Simulation summary

Compound, Space group, Case, Theory, Theoretical maximum gap around the Fermi energy [eV], Theoretical ε(lowest unoccupied) − ε(highest occupied) [eV]
Mg5Zn3O8, "P3m1, trigonal", "neutral O-site vacancy (site 1 of 8), 48-atom simulation cell", HSE06, 2.588, 2.588